Simulation summary

WC gives Pt5InP [P4/mmm] (+0.5% biaxial strain in the (110) plane) a density of states N(E) averaged over approximately E<sub>F</sub> ± 0.2 eV of 0.202 states/eV per atom.

PW91 predicts that NiAs-type CrTe [P6<sub>3</sub>/mmc, #194] (spin-unpolarized) has a density of states N(E) averaged over approximately E<sub>F</sub> ± 0.4 eV of 1.040 states/eV per atom.

PBE gives VMoSe5 [Pm] (at 2.5 GPa) (remark: doubtful: the cells may differ in a second way, such as a distortion that only some of them made, so their differences needn't come from the stated change) a volume of 22.5 Å3/atom.

PBEsol gives Bi<sub>2</sub>MgO<sub>6</sub>Ti [R-3, #148] (+1.5% isotropic strain within the (0001) plane) a lattice strain perpendicular to the (0001) planes of -0.689 %.

r2SCAN predicts that delta-WN [P-6m2] (remark: without LO-TO splitting) has a maximum zone-center phonon frequency (no LO-TO splitting) of 477 cm-1.

PET-OMat-S (machine-learned potential) predicts that CdHgSe<sub>2</sub> [P-4m2, #115] has a bulk modulus K of 43 GPa.

SevenNet-0 (machine-learned potential) predicts that Ca2SO [P4/mmm] has a C44 of 40.85 GPa, a Poisson's ratio (Hill) of 0.225, a longitudinal acoustic velocity (polycrystalline average) of 6.789 km s⁻¹, a speed of sound (shear waves, polycrystal) of 4.042 km s⁻¹ and an elastic-constant Debye temperature T<sub>D</sub> of 497.2 K.

PW91 gives InLiNa<sub>2</sub>P<sub>2</sub> [P-4m2, #115] a calculated smallest direct gap of 0.406 eV.

PBE gives a sheet of ZnCdP2S6 (-2% biaxial strain in its plane) a directionally averaged hole effective mass (harmonic mean) of 0.653 m₀, an elastic strain energy of 7.736 meV atom⁻¹ and a mean in-plane 2D stress (positive = tensile) of -1.857 N/m.

LDA predicts that HfSe<sub>2</sub>SnTe<sub>2</sub> [Pm, #6] (-1.2% isotropic strain within the (100) plane) has a calculated bandgap energy of 0.00 eV.

LDA (VWN) predicts that L12 Cu<sub>3</sub>Pd (+1% isotropic strain within the (111) plane) has a density of states N(E) averaged over approximately E<sub>F</sub> ± 0.2 eV of 0.374 states/eV per atom and an avg. Fermi velocity v<sub>F</sub> of 6.297 10⁵ m/s.

HSE06 predicts that AlB<sub>5</sub>P<sub>6</sub> [P-6m2, #187] has a calculated smallest direct gap of 1.135 eV.